Computed values

Compound, Symmetry, Method, Result
delafossite SmCuO₂, -, "the study of doping limits (r2SCAN, against HSE06's band edges)", n-type doping limit (E_CBM − EF) 1.23 eV; p-type doping limit above the VBM 0.24 eV
orthorhombic ScAsTe, No. 62, "the study of doping limits (r2SCAN+rVV10, against HSE06's band edges)", n-type doping limit (E_CBM − EF) 0.054 eV; p-type doping limit above the VBM -0.79 eV
diamond-cubic germanium, No. 227, "the study of doping limits (r2SCAN, against HSE06's band edges)", n-type doping limit (E_CBM − EF) -0.43 eV; p-type doping limit above the VBM -1.67 eV
stannite-type Cu₂ZnSiTe₄, -, "the study of doping limits (r2SCAN, against HSE06's band edges)", n-type doping limit (E_CBM − EF) 0.67 eV; p-type doping limit above the VBM -0.11 eV
tetragonal BaHfN₂, No. 129, "the study of doping limits (r2SCAN, against HSE06's band edges)", n-type doping limit (E_CBM − EF) -0.83 eV; p-type doping limit above the VBM 0.33 eV; larger of the doping-limit offsets EC − E_lim(n) and E_lim(p) − EV 0.33 eV
clausthalite (lead selenide), -, "the study of doping limits (r2SCAN+rVV10, against HSE06's band edges)", n-type doping limit (E_CBM − EF) -0.30 eV; p-type doping limit above the VBM -0.74 eV
orthorhombic tin(II) bromide iodide, No. 62, "the study of doping limits (r2SCAN+rVV10, against HSE06's band edges)", n-type doping limit (E_CBM − EF) 1.14 eV; p-type doping limit above the VBM 0.34 eV
Lu2MgSe4, Fd-3m, "the study of doping limits (r2SCAN+rVV10, against HSE06's band edges)", n-type doping limit (E_CBM − EF) -0.57 eV; p-type doping limit above the VBM 0.06 eV